Computed values

| formula | symmetry | system | method | remark | result |
|---|---|---|---|---|---|
| wurtzite-derived orthorhombic zinc tin nitride | Pna2_1, #33 | (100) surface, slab thickness = 8.8 Å | HSE12s | doubtful: it includes the strain energy of another functional's geometry | surface energy 1.70 J/m² |
| MgSb2Sn2 | Cmc2_1, #36 | (010) surface, slab thickness = 8.6 Å | HSE03 | doubtful: this k-mesh is coarse for a metal | ionization potential 4.52 eV |
| Al3Cu8Ru | P3m1, #156 | neutral vacancy on the Al sublattice (next to 13 Cu and 1 Ru), 48-site supercell, all Δμ = 0 relative to the elemental phases | HSE06 | doubtful: it includes the strain energy of another functional's geometry | formation energy 1.99 eV |
| Al2Hf3 | P4_2/mnm, #136 | - | HISS | - | density of states within about 0.4 eV of the Fermi level 0.610 states/eV per atom |